We ran LDA on r²SCAN geometries on the four-layer hexagonal inclusion on (111) in cubic InP (No. 216) (both interfaces combined) and found that its electron potential-energy step across the fault, towards the cation face is 0.034 eV.
We ran PBEsol on r²SCAN geometries on the intrinsic stacking fault on (111) in SiC (F-43m) and found that its electron potential-energy step across the fault, towards the cation face is 0.243 eV.
We ran HSE06 on r²SCAN geometries on the CTB on (111) in cubic GaP (No. 216) (rotation-type twin, biaxially compressed by 2% in the fault plane) and found that its electron potential-energy step across the fault, towards the cation face is -0.006 eV.